With transition-state theory on optB88-vdW//r2SCAN+rVV10, we obtain for the reaction O-[C3H9Si]* + InCp → O-In* + [C3H9Si]C5H5 (InCp = (cyclopentadienyl)indium) at a full inhibitor layer of (dimethylamino)trimethylsilane (bound by SiMe3(NMe2) + H* → SiC3H9* + C2H7N; 2.8 per nm²), less one molecule per cell, on amorphous SiO₂ with 4.1×10¹⁴ OH/cm² (1.45 nm² cell, gas at 10 Pa) (remark: not checked against measurements; one patch of a glass that a learned potential made; the slab has a lower form; with estimated vibrations) a log10 of the site-normalized net reaction rate in s⁻¹ at 150 °C, with competing channels neglected of -21.4, a log10 of the site-normalized net reaction rate in s⁻¹ at 250 °C, with competing channels neglected of -17.2 and a log10 of the site-normalized net reaction rate in s⁻¹ at 350 °C, with competing channels neglected of -14.3.